First-principles data

[PBEsol] Cs2CaCdP2 (P-4m2, tetragonal): bulk modulus B = 25 GPa
[r2SCAN+rVV10] AlBN2 (Pm, monoclinic): a-axis lattice constant = 3.122 angstrom, b = 2.782 angstrom, lattice constant c = 4.423 angstrom, mass density = 2.905 g cm⁻³, mean nearest-neighbour (NN) spacing = 1.529 angstrom, interaxial angle β in the conventional cell = 101.7 deg
[r2SCAN+SOC] Cs3Sc2AlSb3H3 (R3, rhombohedral): cell volume per atom = 32.2 Å^3/atom
[HSE06] BaSrPtZn (R3m, rhombohedral): cell volume per atom = 35.9 Å^3/atom
[PBEsol] YSi2NbO8 (I-4, tetragonal): formation enthalpy = -2.94 eV per atom
[rVV10] FeGa2S4 (C2/m, monoclinic): calculated bandgap energy = 0.67 eV
[PBEsol] BaCaSn (Pnma, orthorhombic): formation enthalpy = -0.72 eV per atom
[MACE-MPA-0 (machine-learned potential)] TaTi3C2 (P-3m1, trigonal): bulk modulus B = 166 GPa
[PBEsol] AgZnInS3 (Cm, monoclinic): G_VRH = 20.95 GPa, Young's modulus E in the Hill approximation = 56.95 GPa, Hill-averaged Poisson ratio = 0.359, longitudinal wave velocity of the polycrystalline aggregate = 4.461 km/s, S-wave velocity of the polycrystalline material = 2.091 km/s
[HSE06] Ni2Cu3 (C2/m, monoclinic): cell volume per atom = 11.3 Å^3/atom
[TASK] MgCd2S3 (Immm, orthorhombic), applied [010]–[001] shear of +3%: calculated minimum vertical band gap = 1.975 eV
[PBEsol] Ba2ScO4 (I4/mmm, tetragonal): C44 = 40.47 GPa, Hill-averaged Poisson ratio = 0.290, longitudinal wave velocity of the polycrystalline aggregate = 5.425 km/s, S-wave velocity of the polycrystalline material = 2.948 km/s, elastic Debye temperature θD = 388.0 K
[HSE12] AgAl2O3Cl (Cm, monoclinic): lowest zone-centre optic mode frequency (negative when imaginary) = 35.88 cm⁻¹
[LDA] Fe2Mn2Al (R-3m, rhombohedral) (remark: doubtful: it includes the strain energy of another functional's geometry): formation enthalpy = 0.24 eV per atom
[r2SCAN] HfNb2Mo3 (Cmmm), on the lattice of TaNb2Mo3: intrinsic resistivity at 300 K = 12.1 μΩ·cm
[BEEF-vdW] Ti4C2GeAl (P-6m2, hexagonal): cell volume per atom = 13.7 Å^3/atom
[DD-PBE0] ScInCO (P6_3mc, hexagonal): calculated minimum vertical band gap = 1.538 eV
[SCAN0] SbAs3S2Se4 (Cm, monoclinic): calculated bandgap energy = 1.74 eV
[Hartree-Fock] NaCaLuH6 (P-6), at 10 GPa: lowest zone-centre optic mode frequency (negative when imaginary) = 66.31 cm⁻¹
[r2SCAN] VCo3Ga2 (P4/mmm, tetragonal): electronic DOS in a window of about ±0.2 eV centered on the Fermi energy = 0.651 states/eV per atom
[PBEsol] WNbGe2Si2 (Cm, monoclinic): lowest zone-centre optic mode frequency (negative when imaginary) = 151.4 cm⁻¹, electron-phonon mass enhancement parameter λ = 0.230, mean free path of electrons at room temperature = 11.92 nm
[optB88-vdW] Fe7Al2 (P-3m1), +2.4% biaxial strain in the (0001) plane: calculated bandgap energy = 0.00 eV
[rVV10] Ge2Bi2Te3Se3 (Cm): formation enthalpy = -0.22 eV per atom
[GAM] La3YS6 (P3m1, trigonal), -1.5% biaxial (11-20) strain at constant perpendicular cell length: energy relative to the unstrained structure = 5.973 meV atom⁻¹, average in-plane normal stress (+ tensile, − compressive) = -1.875 GPa
[SevenNet-0 (machine-learned potential)] K3O4Br (I4/mmm, tetragonal): cell volume per atom = 23.5 Å^3/atom
[optB88-vdW] MgZnSn (P6_3/mmc, hexagonal): formation enthalpy = -0.04 eV per atom
[PBEsol] TaMo2N3 (Amm2, orthorhombic): cell volume per atom = 10.1 Å^3/atom
[N12] Cu2Te2S (C2/m): electronic DOS in a window of about ±0.2 eV centered on the Fermi energy = 0.438 states/eV per atom
[rVV10] ordered TaTe1.25Se0.75 (Cm, monoclinic): electronic DOS in a window of about ±0.4 eV centered on the Fermi energy = 0.581 states/eV per atom, G_VRH = 22.31 GPa, Young's modulus E in the Hill approximation = 55.61 GPa, highest Γ-point phonon frequency of the simulation cell = 221.9 cm⁻¹, Hill-averaged Poisson ratio = 0.247
[SCAN+rVV10] GaAlNP (P3m1, trigonal), +4.5% axial strain along [0001] at fixed cross-section: calculated bandgap energy = 0.00 eV
[r2SCAN+D3(BJ)-ATM] Sc5TiW2Zn4 (I4mm): electronic DOS in a window of about ±0.4 eV centered on the Fermi energy = 1.014 states/eV per atom
[rMS-RPBEl] MgCd2ZnSO3 (Pm) (remark: doubtful: it includes the strain energy of another functional's geometry): MgCd2ZnO4–MgCd2ZnS4 mixing energy (Pm endmembers as reference) = -3.712 meV atom⁻¹